the reaction CH3OH* → CH3* + OH* on Ru(10-11) was studied in r²SCAN+rVV10//rev-vdW-DF2 (remark: not checked against measurements), where its ΔE<sub>rxn</sub> (species adsorbed separately) equals -1.57 eV.

The reaction HBpin → B(pin)* + H* (HBpin = pinacolborane) on bare (110) face of molybdenum (A = 1.12 nm² per cell) was studied in RPBE//r²SCAN+rVV10 (remark: not checked against measurements), where its ΔE<sub>rxn</sub> (separated reactants → adsorbed products) equals -0.54 eV.

The reaction Hf(NEtMe)4 → C12H31HfN4* + H* (by C-H scission; Hf(NEtMe)4 = tetrakis(ethylmethylamido)hafnium) at a full inhibitor layer of butanal (bound by butanal → C4H7O* + ½ H2; 4.0 per nm²), less one molecule per cell, on bare (110) face of tungsten (A = 1.48 nm² per cell) was studied in rev-vdW-DF2//r²SCAN+rVV10 (remark: not checked against measurements; a product has no bond to the surface, and might desorb), where its ΔE<sub>rxn</sub> (separated reactants → adsorbed products) equals -0.63 eV.

The reaction O-H* + BuCHCH2 → O-(BuCHCH2·H)* (BuCHCH2 = 1-hexene) on methylated amorphous SiO<sub>2</sub> with 2.8 Si-CH<sub>3</sub>/nm² and 1.4 OH/nm² (model of SiOCH) (A = 1.45 nm² per cell) was studied in r²SCAN+rVV10 (remark: not checked against measurements; one patch of a glass that a learned potential made; the slab may have a lower form), where its ΔE<sub>rxn</sub> (separated reactants → adsorbed products) equals -1.15 eV.

The etch step (*Si)2(*SiCl)Si• + ClF3(g) → (*Si)2(*SiCl)SiF + ClF2(g) (the dangling bond taking F from ClF3) on Cl-terminated Si(100)-(2×1) (one Cl per dimer atom) (simulation cell of 1.18 nm²) was studied in RPBE//r²SCAN+rVV10 (remark: not checked against measurements; a structure isn't fully relaxed; other bonds change too), where its energy of the separated products relative to the separated reactants equals -3.51 eV and its E<sub>des</sub> of the gaseous product equals 1.64 eV.

Within RPBE//rev-vdW-DF2, the reaction Ir(CF3C(O)CC(CF3)O)(CO)2* → Ir(CO)2* + CF3C(O)CC(CF3)O* on Ir(111) (remark: this method puts whole depositions too far uphill) is found to have a ΔE<sub>rxn</sub> (species adsorbed separately) of -0.37 eV.

the reaction SiH3SiH2SiH2* → SiH3SiH2* + SiH2* on Si/Ti-terminated C54-TiSi2(131) (axes a < b < c) was studied in optB88-vdW//rev-vdW-DF2 (remark: not checked against measurements; a bond is so stretched that an adsorbate may be little more than its pieces; an adsorbate has partly split), where its ΔE<sub>rxn</sub> (species adsorbed separately) equals -0.72 eV.

splitting of CHC(C)O* into co-products CCO* and CH* on the (111) face of copper was studied in RPBE//rev-vdW-DF2 (remark: not checked against measurements), where its ΔE<sub>rxn</sub> (species adsorbed separately) equals -0.88 eV.

Within rev-vdW-DF2, the elementary step HCO* → CH* + O* at the Al/Rh-terminated (110) surface of RhAl (remark: not checked against measurements) is found to have a ΔE<sub>rxn</sub> (species adsorbed separately) of -0.17 eV.

Within rev-vdW-DF2//r²SCAN+rVV10, the etch step (*N)2(*NH)Si(NH2) + HF(g) + HF(g) → (*N)(*NH)SiF(NH2) + *NH + HF(g) (HF breaking the Si-N back bond (to *N), with a second HF as the proton's relay) on amorphous Si3N4 with 4.3 NH2 and 4.3 NH per nm² (at the Si that starts bonded to N at 1.71, N at 1.71, N at 1.81 and N at 1.85 Å, whose 1.81 Å bond breaks, 1.16 nm² cell) (remark: not checked against measurements; its edge-sharing tetrahedra may be unusually reactive; one patch of a glass that a learned potential made; one site of one small amorphous model; the surface is metastable, as it has a lower form) is found to have an energy of the separated products relative to the separated reactants of -0.94 eV and an energy of reaction from infinitely separated reactants to surface-bound products prior to desorption of -1.48 eV.